Relaxed structures from a DFT study of Ga on As's site near the interface of Al2O3 on As-terminated GaAs(001)

They can include metastable forms and reference structures, such as a clean host or a free molecule. Learned potentials proposed many of the starting structures, and made any amorphous part.

A periodic cell (Al56As55Ga49H4O78, charge +2), relaxed in r2SCAN:
242
Lattice="11.3358 0 0 0 11.3358 0 -0.0883 -0.3394 31.3893" pbc="T T T"
As 9.623 3.459 0.075
As 1.069 6.602 0.233
As 7.438 7.242 0.312
As 3.795 3.745 0.414
As 10.273 10.238 0.413
H 0.03 5.531 0.511
As 4.832 10.198 0.645
As 6.553 0.619 0.865
Ga 2.087 2.041 1.03
Ga 8.567 5.322 1.468
Ga 11.18 8.27 1.593
Ga 2.637 5.49 1.777
Ga 5.495 2.648 1.886
Ga 11.004 2.72 1.868
Ga 5.862 8.216 1.88
Ga 8.585 10.937 1.975
Ga 2.917 11.091 1.98
As 7.088 4.048 3.075
As 9.858 6.782 3.086
As 4.212 6.853 3.102
As 1.363 9.614 3.106
As 1.325 3.98 3.243
As 9.858 1.18 3.328
As 4.197 1.229 3.42
As 7.132 9.598 3.411
Ga 5.628 5.413 4.552
Ga 11.209 5.453 4.645
Ga 2.813 8.237 4.587
Ga 0.002 11.043 4.635
Ga 8.4 2.631 4.652
Ga 8.538 8.108 4.702
Ga 2.72 2.62 4.783
Ga 5.683 11.037 4.769
As 1.393 6.811 6.007
As 9.929 9.611 6.046
As 1.349 1.116 6.103
As 7.058 1.185 6.099
As 4.229 4.039 6.051
As 9.847 4.003 6.063
As 7.026 6.764 6.058
As 4.185 9.632 6.063
Ga 5.609 2.589 7.494
Ga 11.26 2.551 7.492
Ga 2.796 5.416 7.49
Ga 8.433 5.379 7.518
Ga -0.012 8.205 7.479
Ga 5.625 8.212 7.48
Ga 2.79 11.047 7.523
Ga 8.496 11.04 7.473
As 4.219 1.147 8.89
As 9.875 1.123 8.91
As 1.371 3.964 8.873
As 7.033 3.96 8.919
As 4.211 6.819 8.905
As 9.885 6.803 8.875
As 1.383 9.602 8.905
As 7.056 9.63 8.871
Ga 2.791 2.549 10.318
Ga 8.446 2.531 10.335
Ga 5.631 5.4 10.326
Ga 11.277 5.364 10.304
Ga 8.466 8.202 10.309
Ga 11.288 11.004 10.318
Ga 5.655 11.069 10.305
Ga 2.793 8.209 10.351
As 1.383 1.084 11.688
As 4.217 3.986 11.713
As 9.831 3.987 11.723
As 1.371 6.747 11.724
As 7.073 6.782 11.742
As 9.855 9.602 11.739
As 4.231 9.657 11.701
As 7.071 1.108 11.763
Ga 11.24 2.487 13.028
Ga 5.67 2.603 13.119
Ga 11.244 8.122 13.121
Ga 5.667 8.256 13.091
Ga 2.786 5.348 13.177
Ga 8.476 11.011 13.224
Ga 2.824 11.052 13.154
Ga 8.433 5.363 13.256
As 1.35 3.798 14.445
As 9.941 1.117 14.545
As 4.247 1.227 14.502
As 4.279 6.842 14.502
As 1.372 9.527 14.455
As 7.025 9.571 14.622
As 7.023 3.917 14.693
As 9.897 6.756 14.67
Ga 11.216 5.061 15.91
Ga 2.811 8.2 15.915
Ga 0.1 10.995 15.904
Ga 5.648 11.157 15.91
Ga 2.785 2.529 16.014
Ga 5.472 5.338 16.028
Ga 8.527 2.451 16.086
Ga 8.527 8.244 16.121
As 1.895 6.1 17.015
As 3.693 10.209 17.148
As 9.575 10.158 17.144
As 1.84 0.621 17.409
As 7.037 1.032 17.549
As 10.134 3.591 17.497
As 3.682 4.386 17.451
As 7.052 6.695 17.494
H 5.939 2.114 17.744
H 1.407 6.346 18.427
Al 8.703 5.206 18.571
Al 10.07 9.821 19.396
Al 4.258 10.237 19.485
O 9.757 6.095 19.669
Al 6.42 7.379 19.717
O 10.937 8.311 19.957
O 5.087 8.718 20.038
O 5.32 0.265 20.078
O 8.19 4.329 20.141
O 8.444 10.122 20.116
Al 7.284 0.112 20.24
O 2.732 1.987 20.236
O 2.256 7.487 20.244
O 2.599 10.3 20.177
Al 1.481 0.566 20.338
O 5.484 3.222 20.403
Al 1.22 9.066 20.397
O 0.078 10.639 20.405
O 8.274 1.581 20.545
Al 4.445 1.771 20.537
O 5.155 6.241 20.457
O 0.262 1.957 20.578
O 0.37 4.632 20.631
Al 3.96 7.527 20.706
Al 7.255 3.045 20.782
O 2.849 4.684 20.812
Al 1.557 5.916 20.797
O 7.79 7.732 20.762
Al 1.544 3.26 20.907
Al 9.897 4.734 20.894
Al 9.628 7.4 20.896
Al 4.604 4.675 21.102
Al 9.995 1.636 21.261
Al 7.928 9.236 21.809
O 9.704 3.243 22.053
O 9.764 6.032 22.149
O 7.215 10.894 22.092
O 1.751 0.589 22.234
O 9.651 8.89 22.151
O 1.103 9.062 22.184
O 4.379 1.654 22.313
Al 10.975 10.119 22.388
O 10.171 0.394 22.505
O 1.353 6.385 22.534
O 3.788 7.7 22.451
O 7.013 2.867 22.566
O 4.853 4.487 22.824
O 1.484 3.413 22.868
Al 3.374 0.341 22.961
O 4.157 10.21 23.008
Al 2.103 7.939 23.052
O 6.748 8.484 23.111
Al 5.017 8.788 23.19
Al 5.446 2.561 23.386
Al 8.571 3.017 23.39
Al 1.294 1.762 23.514
Al 7.505 0.175 23.73
Al 1.329 5.027 23.67
Al 9.562 5.886 23.859
O 8.611 1.508 24.227
O 11.259 10.344 24.226
O 5.978 0.854 24.326
O 8.522 4.464 24.354
O 8.775 7.335 24.446
Al 10.034 0.382 24.511
O 2.685 1.063 24.451
Al 4.623 5.001 24.548
O 8.673 10.37 24.543
O -0.066 1.793 24.594
O 11.116 5.317 24.629
O 2.778 5.56 24.584
Al 6.827 7.583 24.738
O 2.112 8.595 24.729
O 4.973 3.261 24.903
O 5.04 8.177 24.867
O 6.301 5.868 24.994
Al 9.125 8.848 25.332
Al 0.785 9.561 25.493
Al 3.653 8.809 25.726
Al 7.523 4.838 25.811
Al 5.539 0.242 25.919
O 4.11 10.504 25.961
Al 2.826 0.601 26.134
O 7.577 8.438 26.236
O 10.727 8.717 26.31
Al -0.065 1.959 26.364
Al 10.813 5.054 26.436
Al 2.721 5.895 26.373
O 10.278 0.486 26.513
O 4.149 4.928 26.494
O 9.003 5.57 26.614
Al 4.778 3.302 26.662
O 1.739 10.514 26.678
O 6.912 -0.08 26.845
O 4.431 1.454 26.767
O 1.674 1.916 26.765
O 6.58 3.767 26.927
O 3.213 7.553 26.899
O 10.587 3.424 26.997
O 1.116 5.524 26.964
Al 7.645 8.279 27.959
Al 11.013 8.562 28.148
Al 10.268 0.249 28.291
O 3.702 3.025 28.442
Al 8.828 5.588 28.393
Al 1.688 2.304 28.525
O 7.368 6.61 28.474
Al 1.874 10.525 28.522
Al 6.909 0.073 28.551
O 1.044 7.568 28.626
O 9.311 8.478 28.631
Al 4.42 1.314 28.672
Al 6.818 3.497 28.695
O 10.533 5.461 28.726
Al 3 7.593 28.694
O 0.109 10.234 28.67
O 11.177 1.697 28.752
O 5.127 -0.287 28.937
O 2.607 0.772 28.927
O 6.214 1.864 28.898
O 8.483 3.942 28.887
Al 1.018 5.68 28.906
O 8.701 -0.106 29.046
O 2.889 5.802 29.027
Al 10.529 3.483 29.062
O 3.037 9.349 29.087
O 1.058 3.825 29.168
O 6.968 9.403 29.183
O 4.82 7.654 29.294
O 5.621 4.73 29.379
Al 3.861 4.401 29.556
Al 4.846 9.449 29.622
Al 6.074 6.437 29.745
Al 8.67 9.609 29.987
H 6.753 0.582 30.804

A periodic cell (Al56As55Ga49H4O78, charge +3, net moment 1 μB), relaxed in r2SCAN:
242
Lattice="11.3358 0 0 0 11.3358 0 -0.0883 -0.3394 31.3893" pbc="T T T"
As 9.632 3.425 0.066
As 1.077 6.561 0.229
As 3.561 3.54 0.276
As 7.465 7.261 0.342
H 0.024 5.486 0.445
As 10.043 9.959 0.58
As 4.795 10.153 0.652
As 6.473 0.612 0.889
Ga 0.407 0.398 1.068
Ga 8.51 5.271 1.474
Ga 5.327 2.714 1.735
Ga 2.655 5.324 1.67
Ga 11.245 8.07 1.743
Ga 11.078 2.839 1.862
Ga 5.821 8.171 1.889
Ga 2.867 11.087 1.953
Ga 8.41 10.942 2.108
As 7.012 3.978 3.023
As 9.795 6.688 3.142
As 4.167 6.766 3.054
As 1.353 9.556 3.15
As 4.148 1.224 3.344
As 9.874 1.157 3.289
As 1.329 3.98 3.268
As 7.036 9.532 3.485
Ga 5.594 5.363 4.526
Ga 8.359 2.634 4.626
Ga 11.226 5.389 4.649
Ga 2.834 8.139 4.609
Ga 2.687 2.562 4.746
Ga 8.492 8.06 4.729
Ga 11.289 10.991 4.668
Ga 5.581 11.053 4.734
As 4.195 3.985 6.029
As 1.365 6.776 6.027
As 1.328 1.076 6.099
As 7.036 1.145 6.06
As 9.825 3.96 6.058
As 6.984 6.701 6.062
As 4.154 9.599 6.062
As 9.891 9.557 6.064
Ga 11.232 2.508 7.479
Ga 5.593 2.558 7.466
Ga 8.407 5.33 7.509
Ga 2.779 5.369 7.478
Ga 5.599 8.175 7.465
Ga 11.309 8.17 7.488
Ga 2.758 11.003 7.518
Ga 8.46 11.01 7.456
As 4.204 1.111 8.871
As 9.848 1.083 8.899
As 1.347 3.924 8.863
As 7.006 3.919 8.915
As 4.187 6.782 8.895
As 9.862 6.755 8.871
As 1.359 9.572 8.916
As 7.032 9.594 8.859
Ga 2.776 2.517 10.294
Ga 8.426 2.493 10.316
Ga 11.258 5.324 10.295
Ga 5.607 5.369 10.308
Ga 2.778 8.174 10.341
Ga 8.444 8.165 10.285
Ga 5.639 11.036 10.283
Ga 11.264 10.98 10.306
As 1.369 1.054 11.675
As 9.815 3.935 11.72
As 4.197 3.957 11.702
As 1.352 6.716 11.717
As 7.056 6.748 11.728
As 4.227 9.623 11.692
As 9.833 9.569 11.722
As 7.05 1.078 11.753
Ga 11.242 2.454 13.024
Ga 5.656 2.58 13.099
Ga 11.226 8.103 13.098
Ga 5.655 8.214 13.081
Ga 2.83 11.035 13.122
Ga 2.772 5.324 13.161
Ga 8.409 5.318 13.223
Ga 8.46 10.976 13.19
As 1.33 3.787 14.44
As 1.378 9.507 14.42
As 9.894 1.093 14.54
As 4.227 1.218 14.488
As 4.261 6.82 14.497
As 9.879 6.715 14.631
As 6.995 9.579 14.616
As 7.001 3.896 14.682
Ga 0.169 11.074 15.82
Ga 11.201 5.048 15.91
Ga 2.804 8.191 15.909
Ga 5.61 11.159 15.909
Ga 2.773 2.531 15.997
Ga 5.443 5.31 16.02
Ga 8.413 8.132 16.036
Ga 8.517 2.464 16.074
As 1.878 6.097 17.012
As 9.948 9.72 17.086
As 3.682 10.201 17.158
As 1.842 0.629 17.406
As 7.084 0.975 17.515
As 10.127 3.576 17.498
As 3.654 4.378 17.453
As 7.028 6.656 17.506
H 6.07 2.085 17.802
H 1.397 6.353 18.423
Al 8.716 5.205 18.584
Al 10.092 9.839 19.457
Al 4.276 10.256 19.499
O 9.772 6.108 19.669
Al 6.429 7.396 19.726
O 10.961 8.324 19.965
O 5.102 8.733 20.038
O 5.349 0.288 20.076
O 8.462 10.159 20.068
O 2.751 1.997 20.244
O 8.204 4.348 20.153
O 2.274 7.501 20.246
O 2.616 10.324 20.186
Al 7.298 0.127 20.272
Al 1.504 0.584 20.383
O 5.501 3.239 20.406
Al 1.247 9.079 20.412
O 0.102 10.659 20.402
O 8.283 1.601 20.539
O 5.173 6.257 20.467
Al 4.464 1.788 20.559
O 0.282 1.972 20.593
O 0.387 4.649 20.635
Al 3.976 7.542 20.719
O 7.811 7.763 20.75
Al 7.269 3.066 20.801
O 2.87 4.7 20.819
Al 1.576 5.932 20.814
Al 1.563 3.28 20.924
Al 9.915 4.752 20.909
Al 9.647 7.409 20.901
Al 4.622 4.691 21.121
Al 10.012 1.657 21.273
Al 7.938 9.237 21.832
O 9.716 3.261 22.057
O 9.668 8.918 22.131
O 7.251 10.904 22.093
O 9.778 6.053 22.156
O 1.12 9.079 22.195
O 1.778 0.609 22.259
O 4.402 1.676 22.329
Al 10.994 10.136 22.417
O 10.188 0.407 22.504
O 1.364 6.406 22.542
O 3.804 7.717 22.461
O 7.031 2.878 22.577
O 4.876 4.497 22.838
O 1.506 3.438 22.878
Al 3.405 0.362 22.991
O 4.192 10.232 22.977
Al 2.121 7.954 23.071
O 6.766 8.495 23.109
Al 5.035 8.806 23.2
Al 5.463 2.589 23.407
Al 8.59 3.039 23.403
Al 1.329 1.79 23.538
Al 7.528 0.194 23.742
Al 1.346 5.053 23.69
Al 9.583 5.909 23.875
O 8.635 1.527 24.231
O -0.058 10.364 24.238
O 6.001 0.865 24.336
O 8.537 4.489 24.353
O 8.805 7.372 24.443
Al 10.058 0.409 24.53
O 2.715 1.087 24.474
O 8.698 10.39 24.548
O -0.042 1.818 24.599
Al 4.647 5.024 24.568
O 11.134 5.345 24.644
O 2.8 5.599 24.582
Al 6.853 7.607 24.749
O 2.142 8.633 24.736
O 4.999 3.283 24.927
O 5.069 8.213 24.877
O 6.329 5.896 24.991
Al 9.155 8.873 25.346
Al 0.816 9.593 25.505
Al 3.684 8.844 25.741
Al 7.537 4.857 25.815
Al 5.57 0.275 25.945
O 4.137 10.537 25.974
Al 2.86 0.646 26.169
O 7.606 8.467 26.243
O 10.757 8.75 26.324
Al -0.03 1.999 26.372
Al 2.755 5.933 26.376
O 10.312 0.516 26.512
O 4.191 4.979 26.477
Al 10.833 5.096 26.468
O 9.009 5.602 26.603
Al 4.79 3.343 26.696
O 1.756 10.552 26.688
O 4.467 1.483 26.787
O 1.705 1.97 26.775
O 6.947 -0.046 26.87
O 6.604 3.797 26.943
O 3.24 7.59 26.905
O 10.597 3.453 26.997
O 1.153 5.557 26.956
Al 7.67 8.321 27.966
Al 11.051 8.593 28.157
Al 10.309 0.288 28.283
O 3.758 3.091 28.424
Al 8.848 5.618 28.381
O 7.41 6.66 28.493
Al 1.906 10.562 28.522
Al 6.927 0.133 28.576
Al 1.73 2.352 28.55
O 1.077 7.601 28.633
O 9.345 8.543 28.639
Al 4.447 1.367 28.708
Al 6.849 3.534 28.713
O 10.561 5.518 28.668
Al 3.036 7.616 28.701
O 0.137 10.269 28.711
O 11.211 1.726 28.755
O 2.642 0.805 28.899
O 6.254 1.898 28.927
O 8.522 3.976 28.892
Al 1.056 5.71 28.889
O 5.151 -0.246 28.963
Al 10.548 3.509 29.047
O 2.924 5.832 29.033
O 8.75 -0.043 29.068
O 3.058 9.377 29.09
O 1.057 3.871 29.151
O 7.013 9.455 29.192
O 4.862 7.698 29.287
O 5.674 4.776 29.388
Al 3.913 4.432 29.625
Al 4.849 9.489 29.631
Al 6.109 6.478 29.753
Al 8.695 9.686 29.939
H 6.849 0.395 30.842

A periodic cell (Al56As55Ga49H4O78, charge +4), relaxed in r2SCAN:
242
Lattice="11.3358 0 0 0 11.3358 0 -0.0883 -0.3394 31.3893" pbc="T T T"
As 9.633 3.423 0.07
As 1.077 6.573 0.233
As 3.549 3.546 0.284
As 7.466 7.263 0.342
H 0.026 5.496 0.452
As 10.033 9.962 0.581
As 4.793 10.159 0.649
As 6.469 0.619 0.891
Ga 0.392 0.406 1.044
Ga 8.509 5.275 1.468
Ga 5.323 2.725 1.728
Ga 2.659 5.341 1.666
Ga 11.243 8.078 1.745
Ga 11.077 2.86 1.868
Ga 5.824 8.18 1.883
Ga 2.865 11.096 1.947
Ga 8.406 10.951 2.106
As 7.01 3.985 3.02
As 9.79 6.698 3.143
As 4.169 6.778 3.052
As 1.347 9.567 3.15
As 4.145 1.236 3.341
As 9.874 1.162 3.289
As 1.333 4 3.271
As 7.034 9.542 3.485
Ga 5.595 5.374 4.513
Ga 8.36 2.64 4.612
Ga 11.224 5.402 4.645
Ga 2.831 8.153 4.594
Ga 2.684 2.574 4.739
Ga 8.492 8.073 4.726
Ga 11.289 11.002 4.663
Ga 5.575 11.067 4.725
As 4.193 3.998 6.02
As 1.363 6.792 6.019
As 1.327 1.088 6.094
As 7.034 1.155 6.051
As 9.822 3.971 6.051
As 6.983 6.712 6.056
As 4.151 9.61 6.054
As 9.89 9.569 6.062
Ga 11.229 2.522 7.473
Ga 5.593 2.569 7.455
Ga 8.406 5.341 7.501
Ga 2.776 5.384 7.466
Ga 5.596 8.189 7.454
Ga 11.31 8.181 7.485
Ga 2.756 11.015 7.508
Ga 8.456 11.026 7.451
As 7.028 9.606 8.849
As 4.202 1.124 8.857
As 9.847 1.098 8.891
As 1.348 3.939 8.852
As 7.002 3.932 8.904
As 4.185 6.793 8.883
As 9.861 6.766 8.862
As 1.36 9.585 8.909
Ga 2.779 2.534 10.289
Ga 8.423 2.511 10.314
Ga 11.259 5.337 10.296
Ga 5.601 5.38 10.305
Ga 2.779 8.187 10.34
Ga 8.441 8.178 10.281
Ga 5.633 11.05 10.283
Ga 11.264 10.996 10.304
As 1.376 1.071 11.658
As 7.042 1.096 11.741
As 4.192 3.971 11.693
As 9.813 3.951 11.715
As 1.361 6.725 11.709
As 7.05 6.76 11.712
As 4.222 9.636 11.689
As 9.834 9.581 11.709
Ga 11.248 2.466 13.026
Ga 5.654 2.597 13.111
Ga 11.224 8.118 13.104
Ga 5.657 8.222 13.087
Ga 2.823 11.055 13.13
Ga 2.774 5.338 13.176
Ga 8.403 5.341 13.227
Ga 8.459 10.987 13.191
As 1.337 3.796 14.435
As 1.383 9.512 14.412
As 9.892 1.104 14.521
As 4.216 1.237 14.48
As 4.261 6.836 14.495
As 9.883 6.729 14.623
As 6.989 9.598 14.602
As 6.997 3.922 14.675
Ga 0.152 11.065 15.846
Ga 5.612 -0.156 15.906
Ga 11.2 5.063 15.912
Ga 2.807 8.211 15.918
Ga 2.77 2.545 16.012
Ga 5.448 5.335 16.035
Ga 8.516 2.472 16.064
Ga 8.435 8.175 16.074
As 1.88 6.114 17.003
As 9.921 9.768 17.093
As 3.686 10.222 17.157
As 1.843 0.638 17.403
As 7.103 0.98 17.486
As 10.129 3.582 17.48
As 3.651 4.399 17.459
As 7.039 6.669 17.504
H 6.094 2.09 17.798
H 1.39 6.389 18.404
Al 8.718 5.202 18.589
Al 10.087 9.835 19.457
Al 4.281 10.251 19.507
O 9.776 6.097 19.669
Al 6.428 7.39 19.736
O 10.955 8.318 19.965
O 5.099 8.722 20.031
O 5.365 0.281 20.075
O 8.21 4.331 20.141
O 8.455 10.143 20.08
O 2.755 1.982 20.242
O 2.27 7.488 20.241
O 2.617 10.316 20.178
Al 7.298 0.107 20.323
Al 1.506 0.573 20.4
O 5.503 3.232 20.405
Al 1.242 9.07 20.41
O 0.104 10.651 20.396
O 8.279 1.586 20.538
O 5.172 6.248 20.464
Al 4.469 1.78 20.564
O 0.285 1.963 20.593
O 0.391 4.638 20.631
Al 3.972 7.533 20.717
Al 7.272 3.056 20.803
O 2.873 4.689 20.819
Al 1.578 5.92 20.822
O 7.812 7.747 20.755
Al 1.566 3.269 20.927
Al 9.919 4.74 20.912
Al 9.65 7.399 20.904
Al 4.625 4.682 21.127
Al 10.014 1.644 21.275
Al 7.94 9.215 21.849
O 9.714 3.249 22.055
O 9.671 8.901 22.14
O 7.254 10.886 22.115
O 9.778 6.041 22.156
O 1.121 9.07 22.193
O 1.783 0.598 22.263
O 4.406 1.667 22.331
Al 10.993 10.122 22.425
O 10.189 0.394 22.504
O 1.364 6.396 22.545
O 3.802 7.708 22.458
O 7.034 2.868 22.577
O 4.879 4.488 22.842
O 1.509 3.428 22.876
Al 3.412 0.352 22.997
O 4.201 10.224 22.965
Al 2.12 7.946 23.073
O 6.765 8.476 23.113
Al 5.033 8.793 23.203
Al 5.466 2.58 23.412
Al 8.592 3.027 23.406
Al 1.334 1.781 23.541
Al 1.348 5.042 23.691
Al 7.53 0.183 23.762
Al 9.582 5.898 23.875
O 8.638 1.516 24.236
O -0.054 10.356 24.241
O 5.999 0.858 24.34
O 8.539 4.478 24.356
O 8.805 7.36 24.447
Al 10.061 0.398 24.535
O 2.719 1.078 24.477
O -0.04 1.809 24.599
Al 4.648 5.015 24.572
O 11.134 5.331 24.64
O 2.801 5.589 24.584
O 8.703 10.377 24.556
O 2.143 8.624 24.737
Al 6.851 7.594 24.754
O 5 3.274 24.93
O 5.066 8.201 24.879
O 6.328 5.884 24.997
Al 9.155 8.859 25.352
Al 0.817 9.582 25.509
Al 3.683 8.833 25.745
Al 7.539 4.846 25.818
Al 5.567 0.266 25.947
O 4.136 10.527 25.974
Al 2.859 0.635 26.171
O 7.604 8.454 26.247
O 10.758 8.74 26.328
Al -0.027 1.99 26.37
Al 2.753 5.923 26.377
O 10.315 0.508 26.516
O 4.188 4.968 26.483
Al 10.833 5.082 26.456
O 9.014 5.589 26.608
Al 4.79 3.333 26.698
O 1.757 10.541 26.693
O 4.466 1.473 26.791
O 1.705 1.957 26.781
O 6.948 -0.055 26.866
O 6.604 3.788 26.947
O 3.237 7.58 26.909
O 10.601 3.444 27
O 1.147 5.55 26.956
Al 7.67 8.306 27.969
Al 11.051 8.585 28.159
Al 10.309 0.281 28.285
O 3.758 3.079 28.431
Al 8.851 5.604 28.386
O 7.414 6.645 28.499
Al 1.907 10.552 28.527
Al 6.928 0.129 28.57
Al 1.729 2.34 28.554
O 1.074 7.59 28.637
O 9.344 8.533 28.643
Al 4.447 1.355 28.707
Al 6.85 3.523 28.715
O 10.56 5.502 28.69
Al 3.034 7.607 28.704
O 0.136 10.26 28.717
O 11.208 1.719 28.766
O 2.642 0.795 28.908
O 6.254 1.888 28.931
O 8.524 3.961 28.897
Al 1.054 5.7 28.881
O 5.155 -0.255 28.962
Al 10.551 3.504 29.042
O 2.92 5.823 29.037
O 8.747 -0.05 29.069
O 3.06 9.367 29.094
O 1.061 3.862 29.156
O 7.011 9.441 29.195
O 4.862 7.686 29.292
O 5.675 4.764 29.398
Al 3.911 4.425 29.623
Al 4.854 9.478 29.624
Al 6.109 6.467 29.753
Al 8.693 9.678 29.933
H 6.845 0.407 30.847

A periodic cell (Al56As55Ga49H4O78, charge +2), relaxed in r2SCAN:
242
Lattice="11.3358 0 0 0 11.3358 0 -0.0883 -0.3394 31.3893" pbc="T T T"
As 10.473 3.399 0.085
As 1.071 6.718 0.296
As 3.543 3.771 0.406
As 7.351 7.388 0.354
H 11.322 5.695 0.59
As 9.932 10.139 0.592
As 4.583 10.304 0.664
As 6.374 0.633 0.912
Ga 10.419 1.193 0.913
Ga 1.383 2.605 1.126
Ga 2.512 0.245 1.846
Ga 5.262 2.692 1.843
Ga 8.235 5.679 1.832
Ga 11.298 8.316 1.786
Ga 2.593 5.552 1.879
Ga 5.647 8.345 1.872
Ga 8.252 10.915 2.234
As 6.941 4.024 3.073
As 1.384 9.769 3.143
As 4.156 6.907 3.152
As 9.855 6.875 3.205
As 9.784 1.161 3.279
As 1.35 3.951 3.253
As 4.109 1.236 3.425
As 6.909 9.513 3.561
Ga 8.377 2.657 4.614
Ga 11.215 5.365 4.617
Ga 5.551 5.457 4.602
Ga 2.754 8.302 4.617
Ga 11.256 11.06 4.651
Ga 2.727 2.681 4.803
Ga 8.473 8.154 4.815
Ga 5.543 11.109 4.808
As 1.338 6.816 5.99
As 1.304 1.158 6.091
As 7.029 1.211 6.081
As 9.796 4.007 6.066
As 4.208 4.061 6.116
As 6.976 6.763 6.117
As 4.11 9.665 6.127
As 9.882 9.658 6.106
Ga 5.603 2.605 7.516
Ga 11.22 2.56 7.497
Ga 8.398 5.372 7.544
Ga 2.747 5.454 7.503
Ga 5.568 8.241 7.509
Ga 11.287 8.203 7.484
Ga 2.706 11.083 7.547
Ga 8.44 11.088 7.503
As 9.84 1.147 8.935
As 4.182 1.166 8.894
As 1.328 3.984 8.878
As 4.167 6.838 8.931
As 9.848 6.809 8.888
As 1.329 9.61 8.923
As 7.014 9.654 8.889
As 7.007 3.966 8.957
Ga 2.758 2.57 10.317
Ga 5.593 5.415 10.338
Ga 11.243 5.379 10.315
Ga 8.43 8.216 10.313
Ga 11.245 11.014 10.332
Ga 5.611 11.088 10.316
Ga 8.421 2.546 10.367
Ga 2.753 8.231 10.368
As 1.355 1.095 11.689
As 4.184 3.997 11.723
As 9.806 4.003 11.745
As 1.34 6.758 11.737
As 4.197 9.672 11.716
As 7.037 1.117 11.777
As 7.041 6.795 11.751
As 9.819 9.608 11.752
Ga 11.218 2.498 13.033
Ga 5.64 2.615 13.125
Ga 11.215 8.132 13.128
Ga 5.637 8.268 13.097
Ga 2.758 5.359 13.184
Ga 8.444 11.018 13.23
Ga 2.795 11.068 13.162
Ga 8.404 5.377 13.264
As 9.92 1.122 14.543
As 4.223 1.237 14.513
As 1.332 3.802 14.452
As 4.254 6.849 14.51
As 1.348 9.536 14.46
As 7.001 9.574 14.629
As 6.999 3.923 14.698
As 9.876 6.761 14.676
Ga 11.198 5.065 15.911
Ga 2.786 8.207 15.919
Ga 0.079 11.004 15.904
Ga 5.628 11.162 15.91
Ga 2.765 2.537 16.026
Ga 5.45 5.341 16.031
Ga 8.51 2.455 16.082
Ga 8.511 8.25 16.12
As 1.872 6.105 17.023
As 3.678 10.21 17.146
As 9.556 10.167 17.141
As 1.823 0.621 17.414
As 7.029 1.03 17.548
As 10.127 3.58 17.492
As 3.662 4.395 17.46
As 7.049 6.688 17.485
H 5.93 2.11 17.757
H 1.372 6.339 18.434
Al 8.706 5.203 18.556
Al 10.088 9.816 19.379
Al 4.274 10.228 19.474
O 9.773 6.09 19.645
Al 6.436 7.372 19.706
O 10.959 8.304 19.936
O 5.105 8.71 20.028
O 5.335 0.255 20.066
O 8.203 4.329 20.133
O 8.465 10.116 20.106
Al 7.304 0.106 20.218
O 2.753 1.983 20.222
O 2.279 7.482 20.23
O 2.618 10.294 20.169
Al 1.498 0.561 20.312
O 5.505 3.217 20.389
Al 1.241 9.059 20.381
O 0.094 10.63 20.394
O 8.295 1.575 20.533
Al 4.467 1.765 20.517
O 5.176 6.232 20.452
O 0.281 1.952 20.562
O 0.388 4.625 20.615
Al 3.98 7.517 20.695
O 7.808 7.727 20.746
Al 7.274 3.038 20.768
O 2.867 4.679 20.802
Al 1.575 5.911 20.773
Al 1.563 3.253 20.892
Al 9.914 4.727 20.869
Al 9.646 7.395 20.871
Al 4.622 4.665 21.091
Al 10.016 1.632 21.247
Al 7.951 9.229 21.791
O 9.725 3.24 22.041
O 9.774 6.026 22.122
O 9.672 8.879 22.133
O 7.233 10.884 22.075
O 1.773 0.58 22.212
O 1.125 9.053 22.168
O 4.41 1.643 22.294
O 3.812 7.686 22.442
Al 10.996 10.112 22.362
O 10.191 0.388 22.49
O 1.369 6.379 22.512
O 7.037 2.862 22.553
O 1.51 3.4 22.849
O 4.869 4.469 22.814
Al 3.402 0.323 22.922
Al 2.125 7.93 23.033
O 4.188 10.194 22.991
O 6.779 8.468 23.103
Al 5.047 8.773 23.174
Al 5.473 2.546 23.373
Al 8.594 3.012 23.38
Al 1.331 1.749 23.502
Al 1.352 5.015 23.638
Al 7.535 0.167 23.707
Al 9.575 5.876 23.827
O 8.639 1.501 24.211
O -0.06 10.324 24.198
O 6.009 0.84 24.308
O 2.735 1.044 24.417
O 8.544 4.457 24.355
O 8.802 7.319 24.444
Al 10.066 0.377 24.489
Al 4.651 4.987 24.534
O 8.692 10.357 24.523
O -0.02 1.774 24.592
O 11.128 5.299 24.589
O 2.801 5.551 24.555
Al 6.855 7.572 24.732
O 2.14 8.59 24.713
O 5.051 3.26 24.901
O 5.072 8.169 24.857
O 6.326 5.86 24.998
Al 9.152 8.842 25.316
Al 0.81 9.559 25.465
Al 3.683 8.8 25.709
Al 7.544 4.827 25.816
Al 5.583 0.228 25.902
O 4.143 10.495 25.953
Al 2.881 0.594 26.1
O 7.617 8.413 26.244
Al 2.736 5.89 26.335
O 10.756 8.713 26.296
Al 0 1.92 26.379
Al 10.82 5.027 26.378
O 10.308 0.443 26.451
O 4.155 4.908 26.472
O 9.022 5.536 26.645
O 1.752 10.528 26.65
O 1.772 1.947 26.685
Al 4.817 3.296 26.657
O 6.955 -0.082 26.832
O 4.49 1.446 26.751
O 1.114 5.536 26.908
O 3.236 7.541 26.879
O 10.608 3.403 26.96
O 6.606 3.777 26.964
Al 7.691 8.241 27.966
Al 11.05 8.542 28.121
Al 10.316 0.218 28.213
Al 1.833 2.311 28.44
O 3.761 3.013 28.435
Al 8.862 5.517 28.434
Al 6.937 0.039 28.539
O 7.419 6.587 28.533
Al 1.892 10.534 28.484
O -0.028 1.641 28.556
O 1.061 7.537 28.599
O 9.363 8.471 28.645
Al 4.477 1.286 28.654
Al 6.831 3.483 28.732
Al 3.018 7.582 28.672
O 0.133 10.21 28.673
O 10.571 5.397 28.76
Al 1.045 5.66 28.827
O 2.674 0.756 28.863
O 6.25 1.834 28.917
O 5.158 11.01 28.917
O 8.766 -0.077 29.02
Al 10.654 3.407 28.972
O 1.156 3.815 29.04
O 8.495 3.9 28.989
O 2.902 5.801 29.011
O 3.018 9.336 29.063
O 7.047 9.418 29.154
O 4.836 7.671 29.294
O 5.627 4.722 29.43
Al 3.852 4.391 29.582
Al 4.778 9.463 29.673
Al 6.074 6.439 29.761
Al 8.702 9.653 29.915
H 6.817 0.411 30.882
